According to HSE06+BSE, AgC4N3 (No. 46) ((010) biaxial strain, ε = +1.6%) has a binding energy of the lowest Q = 0 exciton of 1.829 eV, an energy of the first bright exciton of 4.037 eV and a real part of the complex refractive index at 589 nm with excitonic effects of 2.068.
At the HSE06+BSE level, CsO2Cl (No. 63) ((100) biaxial strain, ε = +3%) shows a binding energy of the lowest Q = 0 exciton of 3.355 eV.